First-principles data

r2SCAN gives Ga-core undissociated 60° dislocation with O on the As site, in gallium(III) arsenide (space group F-43m, cubic) (Burgers vector 1/2⟨110⟩, line along ⟨110⟩, glide plane (111), core structure: glide set, with a 5/7 ring and a single period, one defect per 16.0 Å of line) a shortest interatomic distance from O in the bulk crystal (charge state +1) of 2.01 Å and a q_Löwdin(O), bulk, defect charge +1 of -0.67 e.
r2SCAN predicts that O interstitial at the Si-core 30° basal Shockley partial dislocation in silicon carbide (space group P63mc, hexagonal) (4H polytype, Burgers vector 1/3⟨1-100⟩, line along ⟨11-20⟩, glide plane (0001), core structure: glide set, with its core atoms paired along the line, one defect per 12.3 Å of line) has a shortest interatomic distance to O at the core in charge state 0 of 1.57 Å, a q_Löwdin(O) at the dislocation core, defect charge q = 0 of -0.85 e, a separation between the most favourable binding site and the centre of the dislocation core in charge state 0 of 0.4 Å and an excess Voronoi volume, in the undecorated dislocation core, of the lowest-energy site for defect charge 0 of 3.7 %.